DFT results

cadmium diarsenide in #98
functional: HSE
computed VBM–CBM gap: 0.91 eV
observed: band gap = 1.0 eV (approximate value, crystalline)

Cu3 P1 S1 Se3 in #31
functional: HSE06 with spin-orbit coupling
offset of the lowest direct bandgap above the fundamental bandgap (HSE06 hybrid functional with spin–orbit interaction): 0.01 eV
HSE06 energy gap without minus with spin-orbit interaction: 0.02 eV

Au1 H1 S1 in #39
functional: HSE
computed direct band gap: 2.72 eV

Ca1 Cs2 Hf1 O4 in #82
functional: r²SCAN
enthalpy of formation: -2.75 eV/atom

potassium hexafluorozirconate in #189
functional: HSE
computed VBM–CBM gap: 8.92 eV

Na1 P5 Si2 in #12
functional: r²SCAN+rVV10
crystallographic density D_x: 2.23 g/cm³
atomization energy per atom: 3.82 eV/atom

AcBi2O4Br in P4/mmm
functional: r²SCAN
V/N: 19.3 A^3/atom

Ni1 Sn1 Tm1 in #62
functional: r²SCAN
V/N: 19.5 A^3/atom

FeGa4As4Se in Cm
functional: HSE
computed direct band gap: 1.29 eV

Ba1 Pt1 in #194
functional: phonons alone in r²SCAN, at 300 K
electronic mean free path ℓ at room temperature calculated with r²SCAN: 19.4 nm

barium indium tantalate in #225
functional: r²SCAN
ε_s: 26.1
observed: static permittivity = 37.2 (ceramic, microwave frequency)

Cr1 P1 S1 in #31
functional: r²SCAN+rVV10
maximum eigenvalue of the hole effective-mass tensor: 0.94 m_e
separation ΔE between the top valence band and the next lower band at the hole band edge: 0.49 eV
minimum interband spacing to the next-higher band over near-edge electron states: 0.00 eV
smallest separation ΔE_min to the next band for near-edge hole states: 0.29 eV

Ag1 As2 Ca2 Li1 in #26
functional: r²SCAN
enthalpy of formation: -1.07 eV/atom

O4 Si1 W1 in #12
functional: r²SCAN+U
net magnetic moment μ: 0.00 μB per atom

Hg3 N2 O8 in #166
functional: r²SCAN+rVV10
enthalpy of formation: -0.42 eV/atom

B1 terbium monotelluride
functional: GGA-PBE
remark: 4f moments left out
net magnetic moment μ: 0.00 μB per atom

ordered Ba0.5Sr0.5ThN2 in #187
functional: DD-RSH-CAM with spin-orbit coupling
computed VBM–CBM gap: 1.56 eV

As1 Bi1 Cd2 O6 in #36
functional: r²SCAN
net magnetic moment μ: 0.00 μB per atom

Br1 Lu1 S1 in #59
functional: HSE
computed direct band gap: 3.84 eV

As1 Ga1 O3 in #186
functional: r²SCAN
crystallographic density D_x: 4.87 g/cm³
E_compound − E_competing phases: 122 meV atom⁻¹
atomization energy per atom: 4.40 eV/atom

stannous sulfate in #11
functional: r²SCAN
net magnetic moment μ: 0.00 μB per atom

Ga2 Th1 in #191
functional: r²SCAN
net magnetic moment μ: 0.00 μB per atom

Ca3BiF4 in P4/mmm
functional: r²SCAN
enthalpy of formation: -3.43 eV/atom

Ni3 Ta2 in #129
functional: r²SCAN+rVV10
net transport spin polarization along the majority-spin direction: 0.0 %
RMS Fermi velocity v_F,rms: 4.23 10⁵ m/s
lowest Drude plasma frequency in any crystal direction: 2.31 eV
resistivity scaling figure of merit ρ_0 × λ: 14.6 10⁻¹⁶ Ω m²
product of bulk resistivity and mean free path along the most favourable axis: 11.2 10⁻¹⁶ Ω m²
(ρλ)_max (worst axis): 36.3 10⁻¹⁶ Ω m²

Hg1 Na2 O2 in #139
functional: HSE
computed direct band gap: 3.03 eV

Cs2 Hf1 Mg1 O4 in #82
functional: r²SCAN, of the electrons alone, at long wavelengths
RI: 1.745
birefringence Δn: 0.019

K2PdPt2Se4 in Fmmm
functional: HSE
computed direct band gap: 1.23 eV

H2 Li3 in #164
functional: the learned potential PET-MAD, at its own relaxed structure and not DFT's
volume after relaxation with a machine learning potential: 10.13 A^3/atom
MLFF-predicted E_form after MLFF relaxation: -0.332 eV/atom
formation energy with respect to competing phases, with relaxations and energies from the same ML interatomic potential: 46 meV atom⁻¹

Bi4 K1 Li2 Na2 in #107
functional: r²SCAN+rVV10
crystallographic density D_x: 6.49 g/cm³
E_compound − E_competing phases: 33 meV atom⁻¹
atomization energy per atom: 2.29 eV/atom
N(E_F): 0.26 per eV per atom

silver niobate in #62
functional: r²SCAN
frequency of the lowest-lying optical mode: -42 cm-1

Ag1 Cl4 Eu1 in #88
functional: time-dependent LDA
main peak position of the TDDFT energy-loss function: 20.2 eV

H1 N1 Si2 Sr6 in #146
functional: r²SCAN
remark: the magnetic order is undecided
net magnetic moment μ: 0.00 μB per atom